Q: What does r2SCAN+rVV10 give for CsRb(SH)(SeH) (space group No. 13)?
A: The energy of the self-trapped hole level above the valence band maximum is 1.48 eV and the energy gain upon hole self-trapping is 0.40 eV.

Task: estimate the DFT (r2SCAN) result for Sr2Si3O8 (space group No. 14).
Answer: energy of the self-trapped hole level above the valence band maximum 2.86 eV, energy gain upon hole self-trapping 1.28 eV and O-centered hole polaron level depth 2.86 eV

Q: What does DFT (r2SCAN) give for SrAl12O19 (space group P63/mmc)?
A: The energy of the self-trapped hole level above the valence band maximum is 2.35 eV and the energy gain upon hole self-trapping is 0.85 eV.

Task: estimate the r2SCAN+rVV10 result for Na2MgI2Br2 (space group No. 65).
Answer: energy of the self-trapped hole level above the valence band maximum 1.51 eV and energy gain upon hole self-trapping 0.53 eV

Q: What does r2SCAN+rVV10 give for Ba7I2F12 (space group No. 164)?
A: The energy of the self-trapped hole level above the valence band maximum is 1.45 eV, the energy gain upon hole self-trapping is 0.46 eV and the energy barrier for small-polaron hopping of holes is 0.00 eV.

Task: estimate the DFT (r2SCAN) result for K3AgMg4(AsO4)2(PO4)2·4H2O (space group No. 1).
Answer: energy of the self-trapped hole level above the valence band maximum 2.76 eV and energy gain upon hole self-trapping 1.35 eV

Q: What does DFT (r2SCAN) give for Cs2CuAlCl5F (space group No. 11)?
A: The energy of the self-trapped hole level above the valence band maximum is 2.58 eV and the energy gain upon hole self-trapping is 1.24 eV.

Q: What does DFT (r2SCAN) give for Rb3HoO3 (space group No. 12)?
A: The energy of the self-trapped hole level above the valence band maximum is 1.32 eV and the energy gain upon hole self-trapping is 0.55 eV.

Task: estimate the DFT (r2SCAN) result for ordered Rb0.5Li0.5O (space group No. 62).
Answer: energy of the self-trapped hole level above the valence band maximum 2.42 eV and energy gain upon hole self-trapping 1.10 eV

Task: estimate the r2SCAN+rVV10 result for Sm3Sc(HO2)(SeO4)4(OH)3·4H2O (space group No. 1).
Answer: energy of the self-trapped hole level above the valence band maximum 3.10 eV and energy gain upon hole self-trapping 1.62 eV

Q: What does r2SCAN+rVV10 give for Li29MgZnO(CN2)15(NH2) (space group No. 8)?
A: The energy of the self-trapped hole level above the valence band maximum is 1.96 eV and the energy gain upon hole self-trapping is 0.97 eV.

Q: What does DFT (r2SCAN) give for K3Nb3O6(BO3)2 (space group No. 26)?
A: The energy of the self-trapped hole level above the valence band maximum is 1.95 eV and the energy gain upon hole self-trapping is 0.80 eV.

Q: What does r2SCAN+rVV10 give for Cs(H2S)(SeH) (space group No. 11)?
A: The energy of the self-trapped hole level above the valence band maximum is 1.32 eV and the energy gain upon hole self-trapping is 0.56 eV.

Q: What does DFT (r2SCAN) give for Ba2Bi2O5 (space group No. 14)?
A: The energy of the self-trapped hole level above the valence band maximum is 1.05 eV and the energy gain upon hole self-trapping is 0.38 eV.

Q: What does DFT (r2SCAN) give for α-zinc molybdate?
A: The energy of the self-trapped hole level above the valence band maximum is 0.93 eV and the energy gain upon hole self-trapping is 0.39 eV.

Q: What does DFT (r2SCAN) give for Sr2HfO4 (space group No. 138)?
A: The energy of the self-trapped hole level above the valence band maximum is 1.90 eV and the energy gain upon hole self-trapping is 0.74 eV.

Task: estimate the r2SCAN+rVV10 result for Sr2Ca3V3O13 (space group No. 1).
Answer: energy of the self-trapped hole level above the valence band maximum 2.34 eV and energy gain upon hole self-trapping 1.26 eV

Task: estimate the DFT (r2SCAN) result for Zr3SiO8 (space group No. 121).
Answer: energy of the self-trapped hole level above the valence band maximum 1.40 eV and energy gain upon hole self-trapping 0.48 eV

Q: What does r2SCAN+rVV10 give for NbSeF9 (space group No. 146)?
A: The energy of the self-trapped hole level above the valence band maximum is 4.54 eV and the energy gain upon hole self-trapping is 1.87 eV.

Q: What does DFT (r2SCAN) give for TlDy15O23(O2) (space group No. 1)?
A: The energy of the self-trapped hole level above the valence band maximum is 2.71 eV and the energy gain upon hole self-trapping is 1.18 eV.

Q: What does r2SCAN+rVV10 give for NaSrAlH2F4 (space group No. 143)?
A: The energy of the self-trapped hole level above the valence band maximum is 4.15 eV and the energy gain upon hole self-trapping is 1.19 eV.

Task: estimate the DFT (r2SCAN) result for Li2MgO2 (space group No. 73).
Answer: energy of the self-trapped hole level above the valence band maximum 2.09 eV and energy gain upon hole self-trapping 0.85 eV

Task: estimate the r2SCAN+rVV10 result for NH4C2HO4N6 (space group No. 14).
Answer: energy of the self-trapped hole level above the valence band maximum 1.13 eV and energy gain upon hole self-trapping 0.50 eV

Q: What does DFT (r2SCAN) give for Na2Sr3(O2)4 (space group P-1)?
A: The energy of the self-trapped hole level above the valence band maximum is 2.84 eV and the energy gain upon hole self-trapping is 1.30 eV.

Q: What does DFT (r2SCAN) give for α-eucryptite (LiAlSiO4)?
A: The energy of the self-trapped hole level above the valence band maximum is 2.40 eV, the energy gain upon hole self-trapping is 0.98 eV and the O-centered hole polaron level depth is 2.40 eV.

Q: What does DFT (r2SCAN) give for LaAl3O6 (space group No. 15)?
A: The energy of the self-trapped hole level above the valence band maximum is 2.62 eV and the energy gain upon hole self-trapping is 1.13 eV.

Q: What does DFT (r2SCAN) give for Bi2Si2O7 (space group No. 12)?
A: The energy of the self-trapped hole level above the valence band maximum is 1.01 eV and the energy gain upon hole self-trapping is 0.24 eV.

Q: What does r2SCAN+rVV10 give for Rb31Ga(BF4)2Br24Cl6 (space group No. 160)?
A: The energy of the self-trapped hole level above the valence band maximum is 2.90 eV and the energy gain upon hole self-trapping is 1.39 eV.

Q: What does DFT (r2SCAN) give for Cs2B6H6 (space group No. 225)?
A: The energy of the self-trapped hole level above the valence band maximum is 1.26 eV and the energy gain upon hole self-trapping is 0.54 eV.

Task: estimate the DFT (r2SCAN) result for Bi16Ge2Si10O47(O2) (space group No. 1).
Answer: energy of the self-trapped hole level above the valence band maximum 3.10 eV and energy gain upon hole self-trapping 1.43 eV

Task: estimate the r2SCAN+rVV10 result for B7O2N5F2 (space group No. 4).
Answer: energy of the self-trapped hole level above the valence band maximum 0.44 eV and energy gain upon hole self-trapping 0.07 eV

Task: estimate the DFT (r2SCAN) result for Mg4HfSn4GeF30 (space group No. 1).
Answer: energy of the self-trapped hole level above the valence band maximum 3.49 eV and energy gain upon hole self-trapping 1.72 eV